{"formula": "Hf₂Mn", "sg": "#164", "xc": "DFT (r2SCAN)", "magnitude of the Hf spin magnetic moment with spin-orbit coupling [μB]": 0.20, "magnitude of the Mn spin magnetic moment with spin-orbit coupling [μB]": 3.50}
{"formula": "Cs₂K₂IrO₄", "sg": "#12", "xc": "DFT (r2SCAN)", "magnitude of the Ir spin magnetic moment with spin-orbit coupling [μB]": 1.11, "magnitude of the O spin magnetic moment with spin-orbit coupling [μB]": 0.27}
{"formula": "SrPtRhO₆", "sg": "#149", "xc": "DFT (r2SCAN)", "magnitude of the Pt spin magnetic moment with spin-orbit coupling [μB]": 0.26, "magnitude of the Rh spin magnetic moment with spin-orbit coupling [μB]": 0.88, "magnitude of the O spin magnetic moment with spin-orbit coupling [μB]": 0.20}
{"formula": "CoNiIr₂", "sg": "#12", "xc": "DFT (r2SCAN)", "magnitude of the Co spin magnetic moment with spin-orbit coupling [μB]": 2.09, "magnitude of the Ni spin magnetic moment with spin-orbit coupling [μB]": 0.81, "magnitude of the Ir spin magnetic moment with spin-orbit coupling [μB]": 0.41, "total spin moment (SOC included) [μB per formula unit]": 3.55}
{"formula": "CsTl2MnI8", "sg": "P2/m", "xc": "r2SCAN+U+rVV10", "magnitude of the Mn spin magnetic moment with spin-orbit coupling [μB]": 4.53, "total spin moment (SOC included) [μB per formula unit]": 4.94}
{"formula": "MnIr4Al3", "sg": "Pmmm", "xc": "DFT (r2SCAN)", "magnitude of the Mn spin magnetic moment with spin-orbit coupling [μB]": 3.77}
{"formula": "K₃CaIrO₆", "sg": "#167", "xc": "DFT (r2SCAN)", "magnitude of the Ir spin magnetic moment with spin-orbit coupling [μB]": 0.69, "total spin moment (SOC included) [μB per formula unit]": 1.85}
{"formula": "GdScS2I2", "sg": "Pmm2", "xc": "r2SCAN+rVV10", "magnitude of the Gd spin magnetic moment with spin-orbit coupling [μB]": 6.93}
{"formula": "NaLiUCl₆", "sg": "#163", "xc": "r2SCAN+U", "magnitude of the U spin magnetic moment with spin-orbit coupling [μB]": 1.77, "total spin moment (SOC included) [μB per formula unit]": 1.90}
{"formula": "KNpSnBr₆", "sg": "#163", "xc": "r2SCAN+rVV10", "magnitude of the Np spin magnetic moment with spin-orbit coupling [μB]": 3.63, "total spin moment (SOC included) [μB per formula unit]": 3.88}
{"formula": "Tl₂HgPuCl₆", "sg": "#146", "xc": "r2SCAN+U", "magnitude of the Pu spin magnetic moment with spin-orbit coupling [μB]": 3.69, "total spin moment (SOC included) [μB per formula unit]": 3.84}
{"formula": "TlCrBr₄", "sg": "#15", "xc": "r2SCAN+U+rVV10", "magnitude of the Cr spin magnetic moment with spin-orbit coupling [μB]": 2.88, "total spin moment (SOC included) [μB per formula unit]": 3.00}